crystal; case; theory; remark; Eem for electron capture at q = +1 (vertical, if radiative) [eV]
baddeleyite-type hafnium oxide; H interstitial next to an Y-for-Hf substitution (H_i–Y_Hf), net spin 1 μB at charge +1 and 0 μB at charge 0; HSE06 hybrid DFT; such energies were too low in their lab check; 4.13